Simulation summary

We ran HISS on copper replacing silicon (CuSi) in alpha-quartz silica [#154] (net spin 3 μB at charge 0 and 2 μB at charge -1) (remark: from an extrapolated curve; such barriers missed their lab check, and real ones can be far lower) and found that its classical capture barrier from the configuration-coordinate curves (hole capture at charge -1) is 0.57 eV. When cadmium replacing hafnium (CdHf) in monoclinic hafnium oxide (net spin 1 μB at charge -1 and 0 μB at charge -2) is calculated with HISS (remark: one charge is never the lowest (negative U); such barriers missed their lab check, and real ones can be far lower), the classical capture barrier from the configuration-coordinate curves (electron capture at charge -1) is 2.06 eV. We ran r2SCAN meta-GGA on chromium replacing silicon (CrSi) in 4H-silicon carbide [#186] (on the quasi-cubic site of Si, net spin 2 μB at charge 0 and 3 μB at charge -1) (remark: from an extrapolated curve; such barriers missed their lab check, and real ones can be far lower) and found that its classical capture barrier from the configuration-coordinate curves (electron capture at charge 0) is 0.01 eV. When selenium replacing nitrogen (SeN) in β-silicon nitride [#176] (on the N site with 3 Si neighbours at a mean 1.73 Å, net spin 0 μB at charge +1 and 1 μB at charge 0, in a metastable form at charge +1) is calculated with HSE06 hybrid DFT (remark: one charge is never the lowest (negative U); one vibration describes it poorly; from an extrapolated curve; such barriers missed their lab check, and real ones can be far lower), the classical capture barrier from the configuration-coordinate curves (electron capture at charge +1) is 0.03 eV, the Marcus capture barrier (electron capture at charge +1) is 0.03 eV and the Marcus capture barrier (hole capture at charge 0) is 0.25 eV. We ran r2SCAN meta-GGA on Ca on Ga's site next to a vacancy of N in wurtzite GaN [P63mc] (net spin 1 μB at charge +1 and 0 μB at charge 0) (remark: such barriers missed their lab check, and real ones can be far lower) and found that its classical capture barrier from the configuration-coordinate curves (electron capture at charge +1) is 0.33 eV. We ran HISS on calcium in an interstitial position (Ca_i) in silicon-I (net spin 1 μB at charge +1 and 2 μB at charge 0) (remark: the spin is unsure; depends on the cell's size; from an extrapolated curve; such barriers missed their lab check, and real ones can be far lower) and found that its classical capture barrier from the configuration-coordinate curves (electron capture at charge +1) is 0.01 eV. When the silicon–vacancy complex (SiGa–VO) in monoclinic InGaZnO4 (IGZO) [#10] (with its cations ordered, on the O site with 1 Ga + 3 In neighbours at a mean 2.15 Å, net spin 0 μB at charge +3 and 1 μB at charge +2) is calculated with HSE06 hybrid DFT (remark: one charge is never the lowest (negative U); the pair isn't bound at some charges; such barriers missed their lab check, and real ones can be far lower), the classical capture barrier from the configuration-coordinate curves (hole capture at charge +2) is 0.73 eV. We ran HISS on copper replacing gallium (CuGa) in beta-gallium oxide (on the Ga site with 6 O neighbours at a mean 2.00 Å, net spin 3 μB at charge +1 and 2 μB at charge 0) (remark: the host also self-traps holes; such barriers missed their lab check, and real ones can be far lower) and found that its classical capture barrier from the configuration-coordinate curves (hole capture at charge 0) is 0.03 eV and its Marcus capture barrier (hole capture at charge 0) is 0.04 eV.